DFT results

ScSi [#62] by DFT (PBEsol) => E_form -0.90 eV/atom
LaSc2NS2 [P-3m1] by DFT (PBEsol) => E_form -1.95 eV/atom
CuHg2InSe4 [I-4] by SevenNet-l3i5 (machine-learned potential) => E_form -0.34 eV/atom
TaWVO6 [#102] by HSE06 hybrid DFT (remark: not the ground state; doubtful: it includes the strain energy of another functional's geometry) => E_form -2.48 eV/atom
HgPbSe2 [#160] by TPSS (remark: doubtful: it includes the strain energy of another functional's geometry) => E_form -0.18 eV/atom
Ga4InAgTe4Se4 [#111] by SevenNet-0 (machine-learned potential) => E_form -0.43 eV/atom
LiTiZnGa [Pmmm] by HSE06 hybrid DFT => E_form -0.30 eV/atom
Ta3HfSi2 [#42] by PET-OMat-S (machine-learned potential) => E_form -0.59 eV/atom
Co2YP2 [#139] by vdW-DF-cx (remark: doubtful: it includes the strain energy of another functional's geometry) => E_form -1.11 eV/atom
Zn2Pd4La [#139] by DFT-LDA => E_form -0.62 eV/atom
Sn2CuCo [#164] by PET-OMat-S (machine-learned potential) => E_form -0.03 eV/atom
CuPdHfSi2 [#119] by HSE06 hybrid DFT => E_form -0.67 eV/atom
Ca2PF [Pmmn] by MS0 => E_form -2.26 eV/atom
Bi2Se3 [#164] by r2SCAN+D4 => E_form -0.44 eV/atom [experiment: Bi2Se3 (R-3m): formation enthalpy = -33.45 kcal/mol, or -0.2901 eV/atom (298 K, thermochemical measurement)]
Bi2LaO4Br [#123] by r2SCAN meta-GGA => E_form -2.15 eV/atom
Ba2CdIn2O6 [C2/m] by MACE-MPA-0 (machine-learned potential) => E_form -1.77 eV/atom